First-principles data

formula  system  method  remark  charge state stable for all Fermi levels in the Si band gap [e]
interstitial O near the interfaces of the HfO2/SiO2/Si(110) structure  4.0 Å into the amorphous HfO2 from interface 3, the second interface of SiO2 with HfO2, bonded to 2 Hf + 1 O at charge 0, bonded to 3 Hf at charge -2  TASK  one site in one model; shallow levels aren't counted; the defect moves or rebonds away from this site; its depth differs with its charge  -2